optB88-vdW predicts that AuO2Rh (R-3m, No. 166) (remark: doubtful: it includes the strain energy of another functional's geometry) has a ΔHf of -0.72 eV per atom. SevenNet-l3i5 (machine-learned potential) predicts that Al3CoMoRh (Pmma, No. 51) (2/2 superlattice) has a ΔHf of -0.60 eV per atom. r2SCAN meta-GGA gives Cu5RhTa2 (Amm2, No. 38) a ΔHf of 0.02 eV per atom. MS0 gives AlCo2GaNi2Ti2 (P-4m2, No. 115) (remark: doubtful: it includes the strain energy of another functional's geometry) a ΔHf of -0.59 eV per atom. DFT-LDA predicts that K2BiSbS2Te2 (Pm) (3 + 3 superlattice) (remark: doubtful: it includes the strain energy of another functional's geometry) has a ΔHf of -0.69 eV per atom. HSE06 hybrid DFT gives Cu5Ni5Ti2 (Pmmm, No. 47) (1/1 superlattice) a ΔHf of -0.09 eV per atom. r2SCAN meta-GGA predicts that Al10MoW (P312, No. 149) (1/1 superlattice) has a ΔHf of -0.23 eV per atom. HSE06 hybrid DFT gives CoNbTaTi (F-43m, No. 216) a ΔHf of 0.11 eV per atom.